Simulation summary

Q: What does ωB97M-V//ωB97X-D3(BJ) give for gas-phase fragmentation of the PtBr4⁻ anion to Br⁻ and neutral PtBr3 (remark: not checked against measurements)?
A: The dissociation energy D_0 is 3.03 eV.

Q: What does ωB97M-V//ωB97X-D3(BJ) give for the gas-phase dissociation SnMe3Cl⁻ → SnMe3⁻ + Cl (remark: not checked against measurements)?
A: The dissociation energy D_0 is 2.88 eV.

Q: What does ωB97M-V//ωB97X-D3(BJ) give for the IrH⁻ + CO dissociation channel of gas-phase IrH(CO)⁻ (remark: not checked against measurements; includes a large, rough spin-orbit shift)?
A: The dissociation energy D_0 is 3.05 eV.

Q: What does ωB97M-V//ωB97X-D3(BJ) give for the dissociation of gas-phase TaOF3⁺ into TaF3⁺ and O (remark: not checked against measurements)?
A: The dissociation energy D_0 is 4.25 eV.